DFT results

[PBEsol] ZnMg11Ba in P-1, neutral magnesium-site vacancy (next to 2 Ba, 9 Mg and 1 Zn), 26 atoms/cell: density of states within about 0.4 eV of the Fermi energy = 0.497 states/eV per atom
[PBEsol] MgNi2Cu3 in C2/m, Zn substituting for Cu, 1 in 18: density of states within about 0.4 eV of the Fermi energy = 0.641 states/eV per atom
[LDA] IrScBaO6 in P312: density of states within about 0.4 eV of the Fermi energy = 0.675 states/eV per atom, spin polarization near E_F = 14.20 %, highest spin moment of any atom = 0.594 Bohr magnetons
[PBEsol] CuPtLa2Mg4 in Amm2, cobalt incorporated on the copper sublattice, on 1 of 4 sublattice sites: density of states within about 0.4 eV of the Fermi energy = 0.592 states/eV per atom
[r2SCAN+D3(BJ)] AlAg5Au2 in Pbam, neutral silver-on-aluminum antisite defect, 32 atoms/cell: density of states within about 0.4 eV of the Fermi energy = 0.252 states/eV per atom
[HSE06] NiIr3Sc4 in I4/mmm, iron incorporated on the iridium sublattice (site 1 of 2), on 1 of 12 sublattice sites: density of states within about 0.4 eV of the Fermi energy = 0.306 states/eV per atom
[WC] AlTiN2 in I-42d: density of states within about 0.4 eV of the Fermi energy = 0.533 states/eV per atom
[HSE06] AuBaGe in P2_13, aluminum incorporated on the germanium sublattice, on 1 of 8 sublattice sites: density of states within about 0.4 eV of the Fermi energy = 0.385 states/eV per atom
[PBEsol] MnCo2 in Fd-3m, Cr substituting for Mn, 1 in 8: density of states within about 0.4 eV of the Fermi energy = 1.254 states/eV per atom, spin polarization near E_F = -21.34 %, net spin magnetization integrated over the cell = 51.95 Bohr magnetons, highest spin moment of any atom = 3.440 Bohr magnetons
[SCAN+rVV10] Al3Pd2Ba in P6/mmm, nickel incorporated on the palladium sublattice, on 1 of 12 sublattice sites: density of states within about 0.4 eV of the Fermi energy = 0.615 states/eV per atom
[r2SCAN] Au3In4 in I-43d, neutral Au-on-In antisite, 28-atom cell (remark: doubtful): density of states within about 0.4 eV of the Fermi energy = 0.281 states/eV per atom
[SCAN+rVV10] CdHf5Si4 in Imma, distant pair: density of states within about 0.4 eV of the Fermi energy = 0.496 states/eV per atom